A S dopant on a Sb site ($\mathrm{S_{Sb}}$) (site 4 of 4) in HgGa$_{4}$Sb$_{4}$Se in #8 (substitution level 1/12) was studied in SCAN+rVV10 (remark: doubtful: it includes the strain energy of another functional's geometry), where its ΔE$_{sub}$ equals 0.14 eV.